First-principles data

[DFT (r2SCAN)] NbNi2Al (P63/mmc, #194), gallium dopant on an aluminum site, 1 in every 8 substituted: length of lattice vector a = 4.017 Å, length of lattice vector c = 7.671 Å, avg. dopant–NN distance (6 neighbors) = 2.419 Å, per-atom volume change ΔV/V0 = -0.036 %
[DFT (r2SCAN)] PdSnS (P213, #198): length of lattice vector a = 6.174 Å, calculated density = 7.258 g/cm³, mean NN distance = 2.514 Å, minimum interatomic distance = 2.505 Å
[DFT (r2SCAN)] AgAlS2 (P3m1), Bi substituting for Al, 1 in 9: length of lattice vector a = 3.588 Å, length of lattice vector c = 6.829 Å, avg. dopant–NN distance (6 neighbors) = 2.734 Å, per-atom volume change ΔV/V0 = 3.726 %
[DFT (r2SCAN)] MgHgTe2 (P3m1, #156): length of lattice vector a = 4.615 Å, length of lattice vector c = 7.514 Å
[DFT (r2SCAN)] SrTaNO2 (P4mm, #99): length of lattice vector a = 3.972 Å, length of lattice vector c = 4.274 Å
[DFT (r2SCAN)] PtCoO2 (R-3m), Ge substituting for Co, 1 in 7: length of lattice vector a = 2.841 Å, length of lattice vector c = 17.92 Å, avg. dopant–NN distance (6 neighbors) = 1.898 Å, per-atom volume change ΔV/V0 = 1.703 %
[DFT (r2SCAN)] Fr2TaSCl5 (I4mm, #107), bromine dopant on a chlorine site (site 1 of 2), 1 in every 20 substituted: length of lattice vector a = 7.401 Å, length of lattice vector c = 10.85 Å, mean nearest-neighbor distance dNN of the dopant site = 2.806 Å, per-atom volume change ΔV/V0 = 0.776 %
[DFT (r2SCAN)] Sn6Ge5Si5 (P3m1, #156), bismuth dopant on a germanium site (site 1 of 5), 1 in every 15 substituted: length of lattice vector a = 4.216 Å, length of lattice vector c = 27.69 Å, avg. dopant–NN distance (4 neighbors) = 2.818 Å, per-atom volume change ΔV/V0 = 1.470 %
[hybrid DFT (HSE06)] Fr2PdBr6 (Fm-3m, #225): length of lattice vector a = 11.09 Å, calculated density = 5.020 g/cm³, mean NN distance = 2.800 Å, minimum interatomic distance = 2.476 Å
[DFT-PBEsol] NiAl2O4 (I41/amd, #141), manganese dopant on a nickel site, 1 in every 4 substituted: length of lattice vector a = 5.740 Å, length of lattice vector c = 8.063 Å, avg. dopant–NN distance (4 neighbors) = 1.981 Å, per-atom volume change ΔV/V0 = 1.127 %
[DFT-PBEsol] MgMn6Sn6 (P6/mmm, #191), silicon dopant on a tin site (site 1 of 3), x_Si = 5.56%: length of lattice vector a = 5.351 Å, length of lattice vector c = 8.702 Å, avg. dopant–NN distance (6 neighbors) = 2.536 Å, per-atom volume change ΔV/V0 = -1.458 %
[DFT (r2SCAN)] Mg4La2PtLi (Pm, #6): length of lattice vector a = 4.459 Å, lattice parameter b = 8.398 Å, length of lattice vector c = 5.713 Å, calculated density = 4.864 g/cm³, mean NN distance = 2.862 Å, average distance between Mg and its 12 nearest neighbours = 3.266 Å
[DFT (r2SCAN)] Cd5Hg3Te8 (Cm, #8), aluminum dopant on a mercury site (site 1 of 3), 1 in every 6 substituted: length of lattice vector a = 30.24 Å, lattice parameter b = 4.686 Å, length of lattice vector c = 8.000 Å, avg. dopant–NN distance (4 neighbors) = 2.670 Å, per-atom volume change ΔV/V0 = -0.142 %
[DFT (r2SCAN)] Ti2RuNiGe2 (Pmn21, #31): length of lattice vector a = 3.820 Å, lattice parameter b = 6.288 Å, length of lattice vector c = 7.250 Å, calculated density = 7.641 g/cm³, mean NN distance = 2.493 Å, minimum interatomic distance = 2.397 Å
[DFT (r2SCAN)] monoclinic BaBiO3 (C2/m, #12): length of lattice vector a = 10.64 Å, lattice parameter b = 6.150 Å, length of lattice vector c = 6.207 Å [lab value: a = 4.354 Å (perovskite, pseudo-cubic cell parameter of monoclinic crystal, powder x-ray diffraction, on the paper's own axes)]
[rev-vdW-DF2] cubic PdSe2: length of lattice vector a = 6.226 Å